Simulation summary

HSE06 run on RbMgIrCl6 (P312, #149) finished: calculated Eg = 3.90 eV
TASK run on Ag2Bi2O2SSe (P4mm, #99) finished: calculated Eg^dir = 1.530 eV
LDA run on HgFeRh4Al2 (P4/mmm, #123) finished: calculated Eg = 0.00 eV
HSE06 run on Ta4C3P (R-3m, #166) finished: lowest zone-center optical phonon frequency (negative if imaginary) = 74.88 1/cm
PET-MAD-S 1.6 (machine-learned potential) run on IrIn2 (Fddd, #70) finished: volume = 20.0 Å^3/atom
PET-OMAD-S (machine-learned potential) run on Sc2HfN3 (P-3m1, #164) (remark: without LO-TO splitting) finished: maximum zone-center phonon frequency (no LO-TO splitting) = 571 1/cm
MACE-MPA-0 (machine-learned potential) run on CoNiCu (I4mm, #107) finished: ΔHf = 0.06 eV atom⁻¹
r2SCAN run on ordered Sn0.25Ge0.75Se (I4/mmm, #139) finished: unit-cell edge length a = 5.731 Å, c = 11.44 Å, ρ = 5.767 g cm⁻³, ⟨dNN⟩ = 2.831 Å
r2SCAN run on LaNiGa5 (P4/mmm, #123) finished: density of states within about 0.2 eV of the Fermi energy = 0.391 states/eV per atom, isotropic shear modulus μ (Hill approximation) = 48.04 GPa, Young's modulus E in the Hill approximation = 120.2 GPa, elastic stiffness constant C11 = 160.2 GPa, elastic stiffness constant C12 = 36.57 GPa, elastic stiffness constant C13 = 42.53 GPa
r2SCAN run on V2CO (P63/mmc) finished: elastic stiffness constant C33 = 465.3 GPa, elastic stiffness constant C44 = 97.87 GPa, Hill-averaged Poisson ratio = 0.317, polycrystalline longitudinal elastic wave velocity vl = 8.447 km s⁻¹, polycrystalline shear wave velocity = 4.375 km s⁻¹, Debye temperature ΘD from the average sound velocity = 697.5 K
HSE06 run on SnReS4 (P3m1, #156) finished: calculated Eg = 0.00 eV
MACE-MPA-0 (machine-learned potential) run on Sr3Pt (P6322) finished: ΔHf = -0.55 eV atom⁻¹